According to DFT-HSE06, a manganese substitutional on aluminum in AlN (aluminum nitride) (charge 0, spin 2, about C3v symmetry, nucleus: Al with 4 N at 1.88 to 1.91 Å, 3.09 Å from the atom with the most spin, mean of 3 alike) (remark: the isotropic part lacks core polarization) has an isotropic ²⁷Al hyperfine coupling a of 5.40 MHz and an axial ²⁷Al hyperfine coupling b (A∥ = a + 2b) of 0.78 MHz.

According to PBEsol on HSE06 geometries, a sodium substitutional on aluminum in alpha-aluminum oxide (charge 0, spin 1, about C1 symmetry, nucleus: Al with 6 O at 1.78 to 2.03 Å, 1.96 Å from the atom with the most spin, mean of 2 alike) (remark: the isotropic part lacks core polarization) has an isotropic ²⁷Al hyperfine coupling a of -6.39 MHz and an axial ²⁷Al hyperfine coupling b (A∥ = a + 2b) of 0.33 MHz.